Q: What does DFT-HSE06 give for strontium tungstate (space group P4/nbm)?
A: The calculated smallest direct band-gap energy E_g,dir is 5.36 eV.

Task: estimate the DFT-HSE06 result for Cs4Pt3O3(TeO3)2 (space group P31m).
Answer: calculated smallest direct band-gap energy E_g,dir 2.45 eV

Task: estimate the LAK result for Al2Be11P24Si11 (space group C2).
Answer: E_f -0.47 eV/atom

Q: What does DFT-r2SCAN give for CsO4SrTa (space group Pnma)?
A: The calculated band gap E_g is 4.42 eV.